Simulation summary

ordered ZnSnSb$_{1.5}$P$_{0.5}$ [C2, monoclinic], calculated at 300 K by r2SCAN+rVV10 → median free path (heat carriers) 180 nm, median speed (heat carriers) 2.0 km/s, median lifetime (heat carriers) 85 ps